A (001) thin film of NiGaO$_{3}$ (~9 Å slab cut parallel to {0001} of the hexagonal parent structure, with Al occupying the outermost Ga sites) was studied in GGA-PBEsol, where its electron affinity equals 5.69 eV. Within rev-vdW-DF2, In2Te2S3 (C2/m) (remark: doubtful: the gap is so narrow that the bands may be inverted) is found to have a hole mass (harmonic mean over directions) of 0.225 m_e.